Calculated properties

We ran r2SCAN on CuSn(BO3)2 (P-1) and found that its spacing between the uppermost valence band and the next one of like spin is 0.46 eV.